cubic Sr6Ca3Sn7Se16(310) slab [Pm-3n] by r²SCAN+rVV10 → surface energy 0.5 J/m2
monoclinic LiFeO2(10-2) slab [C2/m] by r2SCAN → surface energy 1.1 J/m2
CaLaN3 [P4/nmm], (111) surface by r2SCAN → surface energy 0.7 J/m2
Ga2Se2S [R3m], (11-20) surface by r²SCAN+rVV10 → surface energy 0.4 J/m2